Calculated properties

crystal; symmetry; case; theory; remark; result
NiCu4; C2/m, No. 12; under biaxial strain of -0.5% in the (100) plane; DFT (LDA); -; "density of states within about 0.2 eV of the Fermi level 0.427 states/eV per atom; energy relative to the unstrained cell 0.571 meV/atom; mean in-plane stress, positive in tension -1.572 GPa"
FeSi-type PtAl; -; P = 3 GPa; DFT-r2SCAN; doubtful; density of states within about 0.2 eV of the Fermi level 0.151 states/eV per atom
SnSi4CGe4; R3m, No. 160; P = 2 GPa; DFT-r2SCAN; -; density of states within about 0.2 eV of the Fermi level 0.103 states/eV per atom
Tl2MnCoBr6; P-3m1; +2.25% biaxial strain in the (0001) plane, other dimensions held; DFT-PBEsol; -; "density of states within about 0.2 eV of the Fermi level 0.727 states/eV per atom; spin polarisation near the Fermi level -71.52 %; largest spin moment on one atom 4.334 μB"
ordered TiSi0.5Ge0.5; Immm, No. 71; -; DFT-r2SCAN; -; "density of states within about 0.2 eV of the Fermi level 0.559 states/eV per atom; mean Fermi velocity 3.680 10⁵ m/s"
HfTaAlC; P-3m1, No. 164; +1.2% uniaxial strain parallel to [0001]; DFT-PBEsol; -; density of states within about 0.2 eV of the Fermi level 0.318 states/eV per atom
FeCoB; Ima2; -; DFT (LDA); doubtful; density of states within about 0.2 eV of the Fermi level 0.807 states/eV per atom
LaZnGa; P-6m2, No. 187; -; DFT-PBEsol; -; "density of states within about 0.2 eV of the Fermi level 0.916 states/eV per atom; mean Fermi velocity 3.247 10⁵ m/s"